Calculated properties

- silver tetrachloropalladate (P4/mmm): r2SCAN+rVV10 density 5.02 g/cm³, signed distance to the hull of all other phases (positive above) 63 meV atom⁻¹, cohesive energy per atom 2.92 eV per atom
- Ba2Bi2Ca2O (I4/mmm): r2SCAN+rVV10 density 6.04 g/cm³, signed distance to the hull of all other phases (positive above) -37 meV atom⁻¹, cohesive energy per atom 4.21 eV per atom
- Cd3AsI3 (Pmm2): r2SCAN+rVV10 density 5.17 g/cm³, signed distance to the hull of all other phases (positive above) 15 meV atom⁻¹, cohesive energy per atom 2.13 eV per atom
- Cs2HgO2 (I4/mmm): r2SCAN+rVV10 density 6.04 g/cm³, signed distance to the hull of all other phases (positive above) -221 meV atom⁻¹, cohesive energy per atom 2.80 eV per atom
- BaHNRa (R-3m): r2SCAN+rVV10 density 6.39 g/cm³, signed distance to the hull of all other phases (positive above) 21 meV atom⁻¹, cohesive energy per atom 3.38 eV per atom
- C2K2Pd (P-3m1): r²SCAN density 2.91 g/cm³, cohesive energy per atom 4.27 eV per atom
- IK2Rb2 (P4/nmm): r2SCAN+rVV10 density 1.83 g/cm³, cohesive energy per atom 1.65 eV per atom
- FNdPtSi (P4/nmm): r²SCAN density 9.24 g/cm³, signed distance to the hull of all other phases (positive above) 197 meV atom⁻¹, density of states at the Fermi level 0.48 per eV per atom
- rock salt niobium carbide (Fm-3m): PBEsol density 7.91 g/cm³, density of states at the Fermi level 0.36 per eV per atom; vs experiment: density 7780 kg/m³ (298 K)
- Br3GeLi (R3c): r2SCAN+rVV10 density 3.84 g/cm³, cohesive energy per atom 3.04 eV per atom
- BaH3Tl (Pm-3m): r2SCAN+rVV10 density 6.65 g/cm³, signed distance to the hull of all other phases (positive above) 365 meV atom⁻¹, cohesive energy per atom 2.35 eV per atom, density of states at the Fermi level 0.24 per eV per atom
- AcAgBi2 (P4/nmm): r2SCAN+rVV10 density 10.42 g/cm³, cohesive energy per atom 3.70 eV per atom, density of states at the Fermi level 0.277 per eV per atom
- NdPtSb (P63mc): PBEsol density 10.92 g/cm³, density of states at the Fermi level 0.23 per eV per atom
- In4Sn (P3m1): PBEsol density 7.45 g/cm³, density of states at the Fermi level 0.43 per eV per atom
- thallium orthosilicate (I-4): r²SCAN density 7.56 g/cm³, cohesive energy per atom 4.18 eV per atom
- La2NNi (Cmcm): r²SCAN density 7.11 g/cm³, signed distance to the hull of all other phases (positive above) 6 meV atom⁻¹, cohesive energy per atom 5.21 eV per atom, density of states at the Fermi level 0.50 per eV per atom
- AlSbTe (Pnma): r²SCAN density 4.76 g/cm³, signed distance to the hull of all other phases (positive above) 35 meV atom⁻¹, cohesive energy per atom 3.14 eV per atom
- MoPSe2 (P-3m1): r2SCAN+D4 density 5.67 g/cm³, signed distance to the hull of all other phases (positive above) 19 meV atom⁻¹
- C40 niobium disilicide: r²SCAN density 5.67 g/cm³, cohesive energy per atom 5.79 eV per atom, density of states at the Fermi level 0.34 per eV per atom; vs experiment: density 5.54 g/cm³ (C40)
- potassium sodium niobate (R3): PBEsol density 4.54 g/cm³; vs experiment: K0.5Na0.5NbO3 (alloy, Amm2): density 4.46 g/cm³ (hot-pressed, dense ceramic)
- Ag3BiMg4 (P4/mmm): r²SCAN density 6.51 g/cm³, signed distance to the hull of all other phases (positive above) 94 meV atom⁻¹, cohesive energy per atom 2.36 eV per atom, density of states at the Fermi level 0.26 per eV per atom
- OsRhAs2 (Pmn21): PBEsol density 11.98 g/cm³, density of states at the Fermi level 0.28 per eV per atom
- 1T-zirconium disulfide: r2SCAN+rVV10 density 3.76 g/cm³, signed distance to the hull of all other phases (positive above) -55 meV atom⁻¹, cohesive energy per atom 5.84 eV per atom; vs experiment: density 3.81 g/cm³, cohesive energy 5.98 eV per atom (heats of formation)
- GeLiPtRu (Pnma): PBEsol density 12.16 g/cm³, density of states at the Fermi level 0.30 per eV per atom